Calculated properties

Mn2Ge3S2Se3 (space group R3m), at 0.5 GPa by PET-OMat-S (machine-learned potential) → lowest optical phonon at the zone centre (negative if imaginary) -70.58 cm⁻¹